Simulation summary

compound  system  functional  remark  EA (bulk band edge, higher-vacuum-level surface) [eV]  electron affinity χ of the lower-E_vac face, referenced to the bulk conduction band minimum [eV]
slab model of the monoclinic HfO2 (001) surface (P21/c, free-standing, 2 cation layers)  bare  one-shot HSE06 on r2SCAN+rVV10 orbitals and geometries  not checked against measurements; it may have no barrier to the lower form; only metastable; the k-mesh can miss a band edge  2.41  2.40